Calculated properties

DFT (PBEsol) predicts that Ti3CAsN (space group P-3m1) has a near-Fermi-level density of states (DOS, window half-width ≈ 0.4 eV) of 0.397 states/eV per atom. HSE06 hybrid DFT predicts that hexagonal GaMn3Hf2 (space group P6_3/mmc, hexagonal) has a near-Fermi-level density of states (DOS, window half-width ≈ 0.4 eV) of 0.519 states/eV per atom. TM gives 211 MAX phase AlTa2C a near-Fermi-level density of states (DOS, window half-width ≈ 0.4 eV) of 0.317 states/eV per atom. TPSS predicts that HfZrCoSi2 (space group C2/m) has a near-Fermi-level density of states (DOS, window half-width ≈ 0.4 eV) of 0.610 states/eV per atom. optB86b-vdW predicts that orthorhombic TiHf3N (space group Amm2, orthorhombic) has a near-Fermi-level density of states (DOS, window half-width ≈ 0.4 eV) of 0.782 states/eV per atom. HISS gives Au at the Pt position in L12 PtFe3 (1 out of 8) (remark: doubtful: the cells may be in different spin or electronic states, so their differences needn't come from the stated change) a near-Fermi-level density of states (DOS, window half-width ≈ 0.4 eV) of 0.162 states/eV per atom, a DOS spin polarization near EF of 6.43 %, a M_tot per cell of 77.35 μB and a largest single-site spin moment (m_max) of 3.269 μB. r²SCAN+SOC gives a neutral Ta vacancy (site 2 of 2) in Ta2Nb4C3 (space group Cm) (27-atom cell) a near-Fermi-level density of states (DOS, window half-width ≈ 0.4 eV) of 0.450 states/eV per atom. DFT (PBEsol) gives a neutral Mo-on-Ta antisite in TaNbMoRh (space group F-43m) (32-atom cell) a near-Fermi-level density of states (DOS, window half-width ≈ 0.4 eV) of 0.862 states/eV per atom. r²SCAN+SOC gives Cu at the Zn position in antiperovskite ZnNi3C (1 out of 8) a near-Fermi-level density of states (DOS, window half-width ≈ 0.4 eV) of 0.635 states/eV per atom. HSE06 hybrid DFT gives Sn at the C position (site 1 of 3) in monoclinic Ge7Si4C3 (space group Cm, monoclinic) (1 out of 9) a near-Fermi-level density of states (DOS, window half-width ≈ 0.4 eV) of 0.030 states/eV per atom. HSE06+D3(BJ) gives Ta at the Mo position in triclinic MoV2Se6 (space group P-1, triclinic) (1 out of 4) a near-Fermi-level density of states (DOS, window half-width ≈ 0.4 eV) of 0.233 states/eV per atom. DFT (PBEsol) gives cubic GaV4S8 a near-Fermi-level density of states (DOS, window half-width ≈ 0.4 eV) of 0.640 states/eV per atom.